Calculated properties

platinum dialuminide (PtAl2) (Fm-3m), Pt_Al–V_Al defect complex
functional: r2SCAN
remark: not checked against measurements; its lowest form is 2 × Al vacancy plus Pt interstitial; a lower path may exist
activation volume for migration: 6.2 Å3
attempt frequency from Vineyard theory: 17 THz
absolute value of the saddle-point imaginary phonon frequency: 2.9 THz